DFT results

| formula | space group | system | method | result |
|---|---|---|---|---|
| CaCu3Fe4O12 | #204 | - | DFT-r2SCAN | ρ 5.67 g/cm³; energy above the convex hull of competing phases -14 meV/atom; cohesion energy 4.79 eV/atom; density of states at the Fermi energy 0.05 per eV per atom |
| As5N2S8Cl5 | #1 | - | r2SCAN+D4 | ρ 2.70 g/cm³; energy above the convex hull of competing phases 202 meV/atom |
| Tl2SnTe2 | #8 | spin polarization neglected | r2SCAN+rVV10 | ρ 7.83 g/cm³; cohesion energy 2.93 eV/atom |
| NaAlP2S6 | #43 | - | DFT-r2SCAN | ρ 2.14 g/cm³; energy above the convex hull of competing phases -38 meV/atom; cohesion energy 3.69 eV/atom |
| Li5Mn4O10 | #1 | - | r2SCAN+U | ρ 4.11 g/cm³; energy above the convex hull of competing phases 47 meV/atom |
| monoclinic LaTaO4 | P21/c | - | DFT-r2SCAN | ρ 7.78 g/cm³; energy above the convex hull of competing phases -54 meV/atom; cohesion energy 7.40 eV/atom |
| Li2Ca3Si2B12 | #139 | - | DFT-r2SCAN | ρ 2.23 g/cm³; energy above the convex hull of competing phases 37 meV/atom; cohesion energy 5.32 eV/atom; density of states at the Fermi energy 0.16 per eV per atom |
| IrTe6Cl3 | #167 | - | r2SCAN+rVV10 | ρ 6.06 g/cm³; energy above the convex hull of competing phases -18 meV/atom; cohesion energy 3.11 eV/atom |